Calculated properties

At the r²SCAN level, As1 S2 Tl1 Zr2 (space group P-3m1, #164) shows a total magnetic moment per atom of 0.00 μB/atom.
At the PBE0 level, Mg1 O6 Te1 Ti1 (space group P312, #149) shows a heat of formation of -2.12 eV per atom.
At the r²SCAN level, a (211) slab of Nb1 Ru2 Sc1 (space group F-43m, #216) shows an E_surf of 1.58 J/m².
At the r²SCAN level, Hf1 Na1 Sc1 Se4 (space group P21/m, #11) shows a bulk modulus K of 33 GPa.
According to r²SCAN, Ge1 In2 N4 Zn1 (space group I-42m, #121) has a mass per unit volume of 6.57 g/cm³ and a cohesive energy of the solid of 3.83 eV per atom.
At the r²SCAN level, a (102) slab of Cu2 K1 Si2 (space group I4/mmm, #139) shows a workfunction of 3.05 eV.
At the r2SCAN+rVV10 level, InGaS2 (space group R3m) shows a theoretical VBM–CBM gap of 1.37 eV.
At the r²SCAN level, a (10-12) slab of Al19 Pt8 Y3 (space group P63/mmc, #194) shows a workfunction of 4.19 eV.
At the r2SCAN+rVV10 level, Hf2Pt2SnGe (space group Pmn21) shows a shear modulus μ of 69 GPa and a Young's modulus (Y) of 182 GPa.
According to r²SCAN, Cu1 Nd1 O2 (space group R-3m, #166) has an electron density-of-states effective mass of 1.53 m_e, a hole DOS mass of 5.19 m_e, an average effective mass of holes with the r²SCAN functional of 2.35 m_e, a minimum energy separation to the next conduction band for states near the CBM of 1.53 eV, an effective electron mass m_n* in the direction of lowest mass of 0.62 m_e and an electron effective mass in the heaviest direction of 0.72 m_e.
At the r²SCAN level, hcp hafnium metal shows a heat of formation of 0.00 eV per atom.
At the r²SCAN level, Ba1 Mg3 Sb3 (space group P63/mmc, #194) shows a mass per unit volume of 4.10 g/cm³, an energy above the lowest-energy combination of other phases of 161 meV per atom, a cohesive energy of the solid of 2.77 eV per atom and a DOS at E_F of 0.73 per eV per atom.